Crystal	Space group	Case	Theory	Remark	Result
HgZnSn2P4	I-4	-	DFT (r2SCAN)	-	density 5.43 g/cm³; energy above competing phases 17 meV/atom; cohesive energy 2.89 eV/atom
Y8Pt8O27	Cm	(010) surface	DFT (r2SCAN)	-	ionization energy 5.16 eV
MgAl2SiN4	Cmc2_1	-	DFT (r2SCAN)	-	net moment 0.00 μB/atom
Lu2HfO5	Cmc2_1	-	PBE0	-	computed band gap 6.65 eV
GaAlGeSiAs2	P63mc	-	HSE06 with spin-orbit coupling where it matters, at 300 K	-	density-of-states mass of the electrons in HSE06 2.65 mₑ
Cd2AuGaTe4	I-4	-	r2SCAN+rVV10	-	energy of formation -0.36 eV/atom
In2Sb2Te3	R-3m	-	rev-vdW-DF2	-	energy of formation -0.19 eV/atom
Cs2NiO4(112) surface	Pnma	non-spin-polarized	r2SCAN+U	-	surface energy 0.37 J/m2
pyrochlore bismuth stannate(210) surface	Fd-3m	-	DFT (r2SCAN)	may be polar	surface energy 1.24 J/m2
In5AsP4	I-4	-	hybrid DFT (HSE06)	-	computed band gap 1.21 eV
CoBe7	Fm-3m	-	DFT (r2SCAN)	-	bulk modulus 140 GPa
Sr8Ni7H24	P-3m1	-	DFT (r2SCAN)	-	volume 10.1 Å³/atom
Tl2TiW2Se6	P-62m	temperature: 300	Boltzmann equation in PET-MAD, on a structure that the potential relaxed and DFT didn't	-	mean lattice thermal conductivity at 300 K by the Boltzmann equation in a learned potential 2.03 W/(m K); lattice thermal conductivity in its best direction at 300 K by the Boltzmann equation in a learned potential 2.88 W/(m K); lattice thermal conductivity in its worst direction at 300 K by the Boltzmann equation in a learned potential 0.31 W/(m K); ratio of the best direction's lattice thermal conductivity to the worst's at 300 K by the Boltzmann equation in a learned potential 9.24; mean lattice thermal conductivity with one isotope of each element at 300 K by the Boltzmann equation in a learned potential 2.12 W/(m K); mean width of the phonons, as a share of their frequency, at 300 K by the Boltzmann equation in a learned potential 2.01 %
Sr3LaTi4N8	Pmm2	-	DFT (r2SCAN)	-	shear modulus 58 GPa; Young's modulus 153 GPa
PtSnTe2Cl2	R-3m	-	hybrid DFT (HSE06)	-	assured density-of-states mass of the electrons in HSE06 1.36 mₑ; least vertical distance from the electrons' band to the next, near its edge, in HSE06, up to 5 eV 0.60 eV
La2GeS(001) surface	I4_1/amd	-	DFT (r2SCAN)	-	work function 3.23 eV